Computed values

* free-standing monolayer h-BN with a single B vacancy, in a periodic sheet of 71 atoms: HSE06-D3(BJ) on r2SCAN+rVV10 geometries magnetic moment from the integrated net spin density 1 μ_B, size of the largest atomic moment that opposes the main one (in its PAW sphere) 0.57 μB, size of the largest atomic moment (in its PAW sphere) 0.62 μB, calculated gap between the filled and empty levels at Γ 2.17 eV
* an O vacancy near the interface of amorphous HfO2 on amorphous InGa3Zn2O8, 2.0 Å into the amorphous HfO2 from interface 2, at a site bonded to 3 Hf: HSE06 hybrid DFT (remark: one site in one model) M_tot (spin) for charge state +1 1 μ_B, shortest Hf···Hf separation across the vacancy, charge state +1 3.37 Å, max. Hirshfeld spin per atom (Hf, q = +1) 0.36 μ_B
* Si vacancy near the heterointerface of Si0.75Ge0.25 coherently grown on Si(001), 0.7 Å into Si0.75Ge0.25 from interface no. 1, site having 1 Ge and 3 Si atoms as bonding partners: HSE06 hybrid DFT (remark: one site in one model) M_tot (spin) for charge state +1 1 μ_B, shortest Si···Si separation across the vacancy, charge state +1 3.01 Å, max. Hirshfeld spin per atom (Si, q = +1) 0.42 μ_B
* an O vacancy with added H near the interface of amorphous Al2O3 on amorphous InGa3Zn2O8, 5.2 Å into the amorphous Al2O3 from interface 1: HSE06 hybrid DFT (remark: one site in one model; the passivant doesn't stay bonded at the defect) M_tot (spin) for charge state +3 0.00 μ_B, nearest-neighbor distance of the H atom, to O, charge state +3 1.003 Å, q_IAO(H), charge state +3 0.39 e
* Ga dangling bond (backed by three N) with Si in place of the Ga near the interface of Al2SiO5 on GaN(0001), Al2SiO5/GaN interface 1, gallium-polar (0001) orientation of the GaN, 0.8 Å into the GaN: HSE06 hybrid DFT (remark: one site in one model) M_tot (spin) for charge state +1 1 μ_B, nearest-neighbor distance of the Si atom, to N, charge state +1 1.782 Å, q_IAO(Si), charge state +1 1.11 e, max. Hirshfeld spin per atom (Si, q = +1) 0.55 μ_B
* a vacancy of Se beside a vacancy of Se in the same plane in free-standing monolayer SnSe (puckered): HSE06 hybrid DFT (remark: such sites, shapes and spins missed their lab check) total spin magnetisation (q = +2) 0.0 μ_B, total spin magnetisation (q = +1) 1 μ_B, total spin magnetisation (q = 0) 0.0 μ_B, total spin magnetisation (q = -1) 1 μ_B, total spin magnetisation (q = -2) 0.0 μ_B
* In on Te's site in free-standing monolayer 2H-MoTe2: HSE06 hybrid DFT (remark: such sites, shapes and spins missed their lab check) total spin magnetisation (q = -1) 0.0 μ_B, d_NN(In–Mo), q = -1 2.72 Å, In Bader charge, charge state -1 0.35 e
* an adatom of Al on free-standing monolayer 1T-SnSe2: HSE06 hybrid DFT (remark: such sites, shapes and spins missed their lab check) total spin magnetisation (q = +2) 1 μ_B, d_NN(Al–Se), q = +2 2.35 Å, Al Bader charge, charge state +2 2.09 e, total spin magnetisation (q = +1) 0.0 μ_B, d_NN(Al–Se), q = +1 2.39 Å, Al Bader charge, charge state +1 2.12 e
* an N vacancy near the interface of Al2O3 on GaN(0001), 3.5 Å into the GaN from interface 2, the N face, (000-1), of GaN against Al2O3, at a site bonded to 4 Ga: HSE06 hybrid DFT (remark: one site in one model) M_tot (spin) for charge state +1 0.00 μ_B, shortest Ga···Ga separation across the vacancy, charge state +1 3.08 Å
* near-interfacial V_O defect with one S atom added, a-SiO2 on a-InGaZnO4, model #2, d_int = 6.6 Å (in a-InGaZnO4, from interface #1): HSE06 hybrid DFT (remark: one site in one model) M_tot (spin) for charge state +2 0.00 μ_B, nearest-neighbor distance of the S atom, to O, charge state +2 1.613 Å, q_IAO(S), charge state +2 0.38 e
* interstitial H near the interface of SiO2 on Si(001) under 1.5% biaxial tension, amorphous SiO2 layer, 5.5 Å away from interface 1, bonded to 1 oxygen when the charge is +1 and to 1 silicon when it is -1: HSE06 hybrid DFT (remark: one site in one model) M_tot (spin) for charge state 0 1 μ_B, q_IAO(H), charge state 0 0.01 e, max. Hirshfeld spin per atom (H, q = 0) 0.75 μ_B
* H interstitial at SiO2/4H-SiC interfaces on the two polar faces, 1.1 Å into the amorphous SiO2 from interface 2, the C face, (000-1), of 4H-SiC against SiO2, bonded to 1 O at charge +1, bonded to 1 O at charge -1: HSE06 hybrid DFT (remark: one site in one model; its depth differs with its charge) M_tot (spin) for charge state +1 0.00 μ_B, nearest-neighbor distance of the H atom, to O, charge state +1 0.958 Å, q_IAO(H), charge state +1 0.39 e
* an O vacancy with added 2 H near the interface of amorphous Al2O3 on bixbyite In2O3(001), 2.4 Å into the bixbyite In2O3 from interface 1: HSE06 hybrid DFT (remark: one site in one model) M_tot (spin) for charge state +2 0.00 μ_B
* Al on In's site with added H near the interface of amorphous HfO2 on amorphous In3GaZn2O8, 1.5 Å into the amorphous In3GaZn2O8 from interface 1: HSE06 hybrid DFT (remark: one site in one model; the passivant doesn't stay bonded at the defect) M_tot (spin) for charge state +3 0.00 μ_B
* an O vacancy with added F near the interface of amorphous Al2O3 on amorphous In3GaZn2O8, 0.4 Å into the amorphous Al2O3 from interface 2: HSE06 hybrid DFT (remark: one site in one model) M_tot (spin) for charge state +1 0.00 μ_B, nearest-neighbor distance of the F atom, to Al, charge state +1 1.703 Å, q_IAO(F), charge state +1 -0.51 e
* Ta on W's site beside a vacancy of S in free-standing monolayer 2H-WS2: HSE06 hybrid DFT (remark: such sites, shapes and spins missed their lab check) total spin magnetisation (q = +1) 0.0 μ_B, d_NN(Ta–S), q = +1 2.41 Å, Ta Bader charge, charge state +1 1.68 e, total spin magnetisation (q = 0) 1 μ_B, d_NN(Ta–S), q = 0 2.41 Å, Ta Bader charge, charge state 0 1.69 e
* interstitial H near the interface of amorphous HfO2 on amorphous Al2O3, 1.9 Å into the amorphous Al2O3 from interface 2, bonded to 1 O at charge +1, bonded to 2 Hf at charge -1: HSE06 hybrid DFT (remark: one site in one model; the H stays a proton, with its electrons on the stack's own atoms) M_tot (spin) for charge state 0 1 μ_B, nearest-neighbor distance of the H atom, to O, charge state 0 0.964 Å, q_IAO(H), charge state 0 0.40 e, max. Hirshfeld spin per atom (Hf, q = 0) 0.30 μ_B
* As on Ga's site near the interface of Al2O3 on As-terminated In0.5Ga0.5As(001), 2.2 Å into the In0.5Ga0.5As from interface 2, the lower As-terminated (001) face of In0.5Ga0.5As against Al2O3, at a site bonded to 4 As: HSE06 hybrid DFT (remark: one site in one model) M_tot (spin) for charge state +2 0.00 μ_B, nearest-neighbour distance of the As atom (As–As), q = +2 2.406 Å, q_IAO(As), charge state +2 0.35 e
* one Ne atom on free-standing monolayer 1H-WSe2 with two Se vacancies, one in each face and as close as they can be, physisorbed configuration: r2SCAN+rVV10 magnetic moment from the integrated net spin density 0.00 μ_B
* Sn on Zn's site with added H near the interface of amorphous Al2O3 on amorphous InGaZn4O7, 6.8 Å into the amorphous InGaZn4O7 from interface 1: HSE06 hybrid DFT (remark: one site in one model) M_tot (spin) for charge state +1 0.00 μ_B
* N dangling bond bonded to three Ga in the SiO2/GaN(1-100) interfacial region, 0.9 Å from interface 2 on the GaN side: HSE06 hybrid DFT (remark: one site in one model) M_tot (spin) for charge state -1 0.00 μ_B, nearest-neighbor distance of the N atom, to Ga, charge state -1 1.846 Å, q_IAO(N), charge state -1 -0.92 e
* O vacancy in the vicinity of the a-Al2O3/a-ZrO2 interface, z = 5.2 Å into a-Al2O3 (z = 0 at interface 2), bonding neighbors: 3 Al: HSE06 hybrid DFT (remark: one site in one model) M_tot (spin) for charge state 0 0.00 μ_B, shortest Al···Al separation across the vacancy, charge state 0 2.62 Å
* Si dangling bond (backed by two Si and one O) with Al in place of the Si near the interface of HfO2/SiO2 on Si(001), interface 1 (SiO2 on the upper Si(001) face), 0.6 Å into the Si: HSE06 hybrid DFT (remark: one site in one model) M_tot (spin) for charge state 0 0.00 μ_B, nearest-neighbor distance of the Al atom, to O, charge state 0 1.702 Å, q_IAO(Al), charge state 0 0.72 e
* an O vacancy with 2 N in place of 2 O beside it near the interface of amorphous Al2O3 on amorphous InGaZnO4, 0.2 Å into the amorphous InGaZnO4 from interface 1: HSE06 hybrid DFT (remark: one site in one model) M_tot (spin) for charge state +1 1 μ_B, max. Hirshfeld spin per atom (N, q = +1) 0.76 μ_B
* substitutional Ru on the Se site in freestanding 2H-WSe2 monolayer: HSE06 hybrid DFT (remark: such sites, shapes and spins missed their lab check) total spin magnetisation (q = -1) 1 μ_B, d_NN(Ru–W), q = -1 2.53 Å, Ru Bader charge, charge state -1 -0.24 e
* interstitial H near the interface of amorphous HfO2 on monolayer MoS2, 5.4 Å into the amorphous HfO2 from interface 2, bonded to 1 O at charge +1, bonded to 3 Hf at charge -1: HSE06+D3(BJ) (remark: one site in one model) M_tot (spin) for charge state -1 0.00 μ_B, nearest-neighbor distance of the H atom, to Hf, charge state -1 1.932 Å, q_IAO(H), charge state -1 -0.26 e
* Si2N2O on Si(001), Si dangling bond (backed by three Si, a centre of the Pb family) near the interface, 0.9 Å into the Si from interface 1: HSE06 hybrid DFT (remark: one site in one model) M_tot (spin) for charge state 0 1 μ_B, nearest-neighbour distance of the Si atom (Si–Si), q = 0 2.343 Å, q_IAO(Si), charge state 0 -0.06 e, max. Hirshfeld spin per atom (Si, q = 0) 0.55 μ_B
* Si dangling bond (backed by three N) near the interface of SiO2 on Si3N4 (model 2), d_int = 5.4 Å (in a-Si3N4, from interface #1): HSE06 hybrid DFT (remark: one site in one model; the defect moves or rebonds away from this site) M_tot (spin) for charge state -1 0.00 μ_B, nearest-neighbor distance of the Si atom, to N, charge state -1 1.707 Å, q_IAO(Si), charge state -1 1.10 e
* substitutional C on the Se site in freestanding 1T-HfSe2 monolayer: HSE06 hybrid DFT (remark: such sites, shapes and spins missed their lab check) total spin magnetisation (q = 0) 0.0 μ_B, d_NN(C–Se), q = 0 2.07 Å, C Bader charge, charge state 0 -1.51 e, total spin magnetisation (q = -2) 0.0 μ_B, d_NN(C–Hf), q = -2 2.06 Å, C Bader charge, charge state -2 -1.76 e
* an extra Al atom in hydrogenated amorphous silicon carbide (SiC:H) with 42% H, charge +1, mean over cells: r2SCAN meta-GGA (remark: the glass is a bond-switching model) total spin magnetic moment at the top of the migration barrier 0 μ_B, distance from Al to its nearest atom at the transition state of migration 1.72 Å, saddle-point strain energy of the amorphous network during migration 2.85 eV
* N dangling bond bonded to two Si and one Ga, close to the interface of Si3N4 on polar Al0.25Ga0.75N faces, 1.1 Å into the amorphous Si3N4 from interface 1, the metal face, (0001), of Al0.25Ga0.75N against Si3N4: HSE06 hybrid DFT (remark: one site in one model) M_tot (spin) for charge state 0 1 μ_B, nearest-neighbor distance of the N atom, to Si, charge state 0 1.801 Å, q_IAO(N), charge state 0 -0.76 e, max. Hirshfeld spin per atom (N, q = 0) 0.59 μ_B
* near-interface V_N in a pseudomorphic Al0.25Ga0.75N/GaN(0001) heterostructure, interface 2: N-polar GaN(000-1) against Al0.25Ga0.75N, site 6.2 Å into GaN with 4 Ga neighbours: HSE06 hybrid DFT (remark: one site in one model) M_tot (spin) for charge state 0 1 μ_B, shortest Ga···Ga separation across the vacancy, charge state 0 2.93 Å, max. Hirshfeld spin per atom (Ga, q = 0) 0.15 μ_B